Simulation summary

Formula	Symmetry	Functional	Formation energy [eV/atom]
barium aluminum silicide (Ba₅Al₂Si₇)	C2/m	DFT (r2SCAN)	-0.48
strontium calcium cobalt fluoride (SrCaCoF₆)	P-31c	r2SCAN+U	-3.55
yttrium platinum antimonide (Y₂Pt₉Sb)	P4/mmm	DFT (r2SCAN)	-0.77
V₁₀Si₆C	P-31m	DFT (r2SCAN)	-0.68
TiV₁₂Al₃ intermetallic	Pmmm	DFT (r2SCAN)	-0.12
calcium silver germanide (CaAg₄Ge₂)	Cmmm	DFT (r2SCAN)	-0.20
Ti2Mo2Rh	I4/mmm	DFT (r2SCAN)	-0.50
C15H14ClN	Cc	r2SCAN+rVV10	-0.04